First-principles data

* gas-phase dissociation AlCl2(Me-amd)⁺ → AlCl(Me-amd)⁺ + Cl, Me-amd: N,N'-dimethylacetamidinato: ωB97M-V//ωB97X-D3(BJ) (remark: not checked against measurements) E_diss at 0 K 2.53 eV
* gas-phase dissociation SnH(OMe)2⁺ → SnH(OMe) + OCH3⁺ (rearranged): ωB97M-V//ωB97X-D3(BJ) (remark: not checked against measurements) E_diss at 0 K 1.53 eV
* cleavage of free TiF(NH2)⁺ into TiF and NH2 with the charge remaining on TiF: ωB97M-V//ωB97X-D3(BJ) (remark: not checked against measurements) E_diss at 0 K 3.83 eV
* cleavage of free Ru(C2H4)(CO)⁺ into Ru(C2H4) and CO with the charge remaining on Ru(C2H4): ωB97M-V//ωB97X-D3(BJ) (remark: not checked against measurements; unsure, as CCSD(T) disagrees) E_diss at 0 K 1.58 eV
* the gas-phase dissociation SrO⁺ → Sr + O⁺: ωB97M-V//ωB97X-D3(BJ) (remark: not checked against measurements) E_diss at 0 K 11.55 eV
* the gas-phase dissociation IrH(PF3)3⁺ → IrH(PF3)2 + PF3⁺: ωB97M-V//ωB97X-D3(BJ) (remark: not checked against measurements) E_diss at 0 K 5.30 eV
* gas-phase dissociation In(OiPr)2⁺ → In(OiPr)⁺ + OiPr: ωB97M-V//ωB97X-D3(BJ) (remark: not checked against measurements; the ion is at best metastable) E_diss at 0 K 2.53 eV
* the gas-phase dissociation SnH3Ph⁻ → SnH3 + Ph⁻: ωB97M-V//ωB97X-D3(BJ) (remark: not checked against measurements; the ion is at best metastable) E_diss at 0 K 1.87 eV
* dissociation of HfI⁻ into Hf and I⁻ in the gas phase: ωB97M-V//ωB97X-D3(BJ) (remark: not checked against measurements; an atom's spin-orbit lowering may be too small) E_diss at 0 K 1.22 eV
* gas-phase cleavage of the parent ion SiFClBrI⁺ into the fragment ion SiFClI⁺ and atomic Br: ωB97M-V//ωB97X-D3(BJ) (remark: not checked against measurements) E_diss at 0 K 1.71 eV
* the gas-phase dissociation Ti(CH2SiMe3)Cl3⁻ → Ti(CH2SiMe3)Cl2 + Cl⁻: ωB97M-V//ωB97X-D3(BJ) (remark: not checked against measurements) E_diss at 0 K 2.99 eV
* gas-phase Ir-atom loss from the Ir(C2H4)⁺ cation to form C2H4⁺: ωB97M-V//ωB97X-D3(BJ) (remark: not checked against measurements; unsure, as CCSD(T) disagrees; includes a large, rough spin-orbit shift) E_diss at 0 K 4.69 eV
* gas-phase dissociation NiF(acac)⁻ → NiF + acac⁻, acac: acetylacetonato: ωB97M-V//ωB97X-D3(BJ) (remark: not checked against measurements) E_diss at 0 K 2.87 eV
* gas-phase dissociation 1,4-C6H4F2⁺ → C6H3F2⁺ (SMILES Fc1[c]cc(F)cc1) + H, parent molecule: 1,4-difluorobenzene: ωB97M-V//ωB97X-D3(BJ) (remark: not checked against measurements) E_diss at 0 K 5.10 eV
* gas-phase dissociation CF2=CH⁺ → CF2⁺ + CH, parent molecule: 2,2-difluorovinyl radical: ωB97M-V//ωB97X-D3(BJ) (remark: not checked against measurements; a ground state's spin is unsure) E_diss at 0 K 6.10 eV
* the gas-phase dissociation C5Me5⁺ → C9H12 (SMILES CC1=C(C)C(C)=C(C)[C]1) + CH3⁺, parent molecule: pentamethylcyclopentadienyl radical: ωB97M-V//ωB97X-D3(BJ) (remark: not checked against measurements) E_diss at 0 K 7.44 eV
* the gas-phase dissociation AlBr3(OMe2)⁺ → AlBr3 + Me2O⁺: ωB97M-V//ωB97X-D3(BJ) (remark: not checked against measurements) E_diss at 0 K 1.76 eV
* gas-phase dissociation SiHMe2Cl⁺ → SiHMeCl⁺ + CH3: ωB97M-V//ωB97X-D3(BJ) (remark: not checked against measurements) E_diss at 0 K 1.02 eV
* gas-phase dissociation TaF5(thf)⁻ → TaF5⁻ + THF, thf: tetrahydrofuran: ωB97M-V//ωB97X-D3(BJ) (remark: not checked against measurements) E_diss at 0 K 0.57 eV
* gas-phase cleavage of the parent ion SnCl2(C2H4)⁺ into the fragment ion SnCl(C2H4)⁺ and atomic Cl: ωB97M-V//ωB97X-D3(BJ) (remark: not checked against measurements) E_diss at 0 K 1.56 eV
* CFI2⁺ → F⁺ + CI2 in the gas phase: ωB97M-V//ωB97X-D3(BJ) (remark: not checked against measurements) E_diss at 0 K 14.15 eV
* the gas-phase dissociation Pt(CO)2(CNMe)⁻ → Pt(CO)2⁻ + CNMe, CNMe: methyl isocyanide: ωB97M-V//ωB97X-D3(BJ) (remark: not checked against measurements) E_diss at 0 K 0.93 eV
* gas-phase dissociation ZnH(tBu)⁻ → ZnH + tBu⁻: ωB97M-V//ωB97X-D3(BJ) (remark: not checked against measurements; the ion is at best metastable) E_diss at 0 K 2.33 eV
* gas-phase dissociation Al(OEt)3⁻ → Al(OEt)2⁻ + OEt: ωB97M-V//ωB97X-D3(BJ) (remark: not checked against measurements; a structure keeps a stray imaginary mode) E_diss at 0 K 3.32 eV